{"formula": "reaction MoH2Cp2* → MoH2(cyclo[CCHCHCHCH])(Cp)* + H* on Mo(110) precovered with 11.4 NH per nm²", "case": "A = 1.75 nm²", "xc": "harmonic transition-state theory on rev-vdW-DF2", "remark": "this method missed its lab check on clean surfaces' barriers; the layer rearranges into a higher form than its reference, and a lower one may exist; the barrier may be too low, as DFT didn't follow the whole path; may be too fast, as any rise to the separated fragments isn't counted", "log10 of the reactive sticking coefficient at 300 °C, neglecting site blocking by the layer": -10.0}
{"formula": "dissociation of adsorbed RuO₄ into adsorbed RuO₃ and O on NH-precovered Ru(0001) (7.9 NH per nm²)", "case": "A = 1.02 nm²", "xc": "harmonic transition-state theory on RPBE//rev-vdW-DF2", "remark": "the layer rearranges into a higher form than its reference, and a lower one may exist; may be too fast, as any rise to the separated fragments isn't counted", "log10 of the reactive sticking coefficient at 300 °C, neglecting site blocking by the layer": 0.0}
{"formula": "H loss from AlH(CH₃)₂* to give Al(CH₃)₂* and H* on the Al-terminated (001) facet of θ-CuAl₂ already covered by 21.9 Cu adatoms per nm²", "case": "A = 1.46 nm²", "xc": "harmonic transition-state theory on rev-vdW-DF2", "remark": "this method missed its lab check on clean surfaces' barriers; the layer has a lower arrangement that the search missed; the barrier may be too high, as the path starts above the reactants' lowest state; the surface itself rearranges; counts from the reactant's rearranged layer; the layer is metastable", "log10 of the reactive sticking probability at 300 °C": 0.0}
{"formula": "reaction Rh(EtCp)(cod)* → Rh(cyclo[C(CHCH3)CHCHCHCH])(cod)* + H* on Rh(111) precovered with 1.3 (EtCp) per nm²", "case": "1.57 nm² cell, cod: 1,5-cyclooctadiene", "xc": "harmonic transition-state theory on rev-vdW-DF2", "remark": "this method missed its lab check on clean surfaces' barriers; any barrier to entering the layer is left out; may be too fast, as any rise to the separated fragments isn't counted", "log10 of the reactive sticking coefficient at 300 °C, neglecting site blocking by the layer": 0.0}
{"formula": "the reaction Ir(MeCp)(chd)* → Ir(cyclo[CH2CHCHCHCHCH])(MeCp)* + H* on Ir(111) precovered with 7.4 O per nm²", "case": "1.61 nm² cell, chd: 1,3-cyclohexadiene", "xc": "harmonic transition-state theory on rev-vdW-DF2", "remark": "this method missed its lab check on clean surfaces' barriers; any barrier to entering the layer is left out; may be too fast, as any rise to the separated fragments isn't counted", "log10 of the reactive sticking coefficient at 300 °C, neglecting site blocking by the layer": 0.0}
{"formula": "reaction Al(iPr-amd)Cl2* → Al(iPr-amd)Cl* + Cl* on Al/Co-terminated CoAl(110)", "case": "iPr-amd: N,N'-diisopropylacetamidinate", "xc": "harmonic transition-state theory on rev-vdW-DF2", "remark": "this method missed its lab check on barriers", "log10 of the reactive sticking probability at 300 °C": 0.0}